Computed values

Compound, Space group, Theory, Remark, Enthalpy of mixing ΔH_mix from the Fmmm end members Ca2Al2O5 and Ca2Ga2O5 [meV atom⁻¹]
Ca2AlGaO5, Cm, MN15, doubtful: it includes the strain energy of another functional's geometry, 0.259